Simulation summary

HfZrS4 (#10) | r2SCAN+D3(BJ) | mean nearest-neighbour (NN) distance of hafnium for a coordination number of 6: 2.542 angstrom | mean nearest-neighbour (NN) distance of zirconium for a coordination number of 6: 2.562 angstrom
La3Y3Zn3Al2Ga (#44) | LDA (remark: doubtful: it includes the strain energy of another functional's geometry) | ΔHf: -0.35 eV/atom
BeHgCdSe3 (#44) | HSE06 | average volume per atom: 24.6 Å3/atom
MgLaPt2Zn2 (P-3m1) | rev-vdW-DF2 | average volume per atom: 19.2 Å3/atom
NiPtPd8Bi2 (C2/m) | r²SCAN | calculated energy band gap: 0.00 eV
TlPSSe2 (Immm) | PBEsol (remark: doubtful) | mean clamped-ion dielectric constant: 8.929 | directionally averaged long-wavelength refractive index: 2.988
SrPbF4 (R-3m) | PET-MAD-S 1.6 (machine-learned potential) | elastic stiffness coefficient c44: 30.01 GPa | ν_VRH: 0.323 | isotropic aggregate VP: 4.323 km s⁻¹ | shear sound speed (polycrystalline): 2.213 km s⁻¹ | Debye temperature (elastic): 288.2 K
MgWF6 (#225) | LDA (remark: doubtful: the average over energy may be far from the value at the Fermi level itself, and can even change the other way) | density of electronic states g(E) within roughly 0.2 eV on either side of the Fermi level: 1.732 states/eV per atom
LaPdAl (P-6m2), on the lattice of LaPdGa | optB88-vdW | density of electronic states g(E) within roughly 0.2 eV on either side of the Fermi level: 0.892 states/eV per atom | Fermi-surface average of vF: 4.116 10⁵ m/s
Pt2SSe2Te (#156) | r²SCAN | calculated energy band gap: 0.00 eV
Mg5Au (#123), in the unit cell of Mg5Ni | WC | density of electronic states g(E) within roughly 0.2 eV on either side of the Fermi level: 0.374 states/eV per atom
Ti2N2O (#36) | PBEsol | effective mass of electrons: 0.92 m0
B2NP (Pmn21) | PBEsol (remark: without LO-TO splitting) | highest Γ-point phonon frequency: 996 cm-1
WRu3In2 (#123) | r²SCAN | volumetric mass density: 12.47 g/cm³ | average nearest-neighbor distance: 2.698 angstrom | lattice parameter a: 3.146 angstrom | c-axis lattice parameter: 9.637 angstrom | avg. NN distance at the Ru site (12 neighbors): 2.867 angstrom
Ba4PbTeSe4 (#87) | PBEsol (remark: doubtful) | effective mass of electrons: 0.44 m0
cubic perovskite CsMgCl3 (Pm-3m) | PBEsol (remark: without LO-TO splitting) | highest Γ-point phonon frequency: 247 cm-1